According to vdW-DF3-opt2, monoclinic Sn2Cd3BaO8 [Pm] has an energy of mixing from Ba2SnO4 and Cd2SnO4 in the Pbam structure of 26.41 meV/atom.